[HSE06 ΔSCF on r2SCAN+rVV10 geometries] (-111) face of monoclinic-phase HfO2 hydroxylated to 2.3 terminal and 2.3 bridging OH nm⁻² with 2.3 coadsorbed H2O nm⁻², surface Hf atom (bonded to 6 O, and to O of the adsorbate; 2.0 Å below the adsorbate-free surface's top heavy atom) beside intact adsorbed iPrOH, areal coverage of 0.76 per square nanometer (remark: its lab check passed, but had no case like this; less sure for a transition metal in a compound): EB(Hf 4f7/2) − EB(substrate Hf 4f7/2) = 0.31 eV
[PBEsol ΔSCF on r2SCAN+rVV10 geometries] amorphous SiO2 with a surface OH density of 4.1 nm⁻², Hf atom (in C12H28HfO4; bonded to 4 O, and to O of the surface) of reacted Hf(OiPr)4 (split into C9H21HfO3 (on O) and C3H7O (on Si)), areal coverage of 0.34 per square nanometer (remark: not checked against measurements; one small patch, and a learned potential made the glass; the surface is metastable, as it has a lower form; other products may be lower; less sure for a transition metal in a compound): core-level Hf 4f7/2 binding-energy shift (relative to Hf bonded to 4 O in gaseous Hf(OiPr)4) = 0.04 eV